- amorphous InGaZnO4 generated with a cooling rate of 270 K/ps, In atom (neighbours O at 2.11, 2.12, 2.12, 2.17 and 2.21 Å; nearest metal Zn at 3.13 Å; 4.8 Å from the defect) at an O vacancy (charge +1; the missing O was bonded to 1 In, 1 Ga and 2 Zn; nearest metals Ga at 1.9 Å, In at 2.2 Å, Zn at 2.4 Å, Zn at 2.6 Å and Ga at 3.4 Å): LAK on r2SCAN geometries (remark: not checked against measurements; a learned potential made the glass; the isotropic part lacks core polarization; this form is never the stable one in HSE06) ¹¹⁵In isotropic hyperfine coupling constant 36.6 MHz, ¹¹⁵In hyperfine coupling tensor principal component (smallest in magnitude) 34.6 MHz, principal value of A(¹¹⁵In) with the second-largest magnitude 34.8 MHz, ¹¹⁵In hyperfine coupling tensor principal component (largest in magnitude) 40.3 MHz